First-principles data

The ligand transfer F* + BBr3 → Br* + BFBr2, which hands Br to a top Zr atom (originally bonded to 5 F and 3 O) on fluorinated (-111)-oriented slab of monoclinic ZrO2 with 18.0 × 10¹⁴ fluorine atoms per cm² (1.33 nm² cell) was studied in r2SCAN+rVV10 (remark: the starting site has a lower form; the surface is metastable, as it has a lower form), where its equilibrium length of the newly formed Br-Zr bond in the optimized product structure equals 2.53 Å.